Calculated properties

HSE06 run on LaRu in Pm-3m, at the lattice parameters of YRu finished: calculated E_gap = 0.00 eV
r2SCAN+D4 run on AuAlS2 in P63/mmc (remark: without LO-TO splitting) finished: maximum zone-center phonon frequency (no LO-TO splitting) = 512 cm⁻¹
r2SCAN+rVV10 run on PbInFeF6 in P3m1 finished: cell volume per atom = 14.4 Å³/atom
r²SCAN run on SnGe3S2Se2 in R3m (remark: doubtful: it relaxed to a cell whose proportions differ from the given one's by over 8%) finished: cell volume per atom = 23.7 Å³/atom